Crystal & Theory & Ti-H distance (new bond in the first product) [Å] & Ti-H Mayer bond order (new bond in the first product) & Hirshfeld charge on the Ti in the first product [e] & H-F distance (new bond in the second product) [Å] & H-F Mayer bond order (new bond in the second product) \\
\hline
the gas-phase protolysis TiH3F + H2 → TiH4 + HF & ωB97X-D3(BJ) & 1.69 & 0.97 & 0.57 & 0.93 & 0.97 \\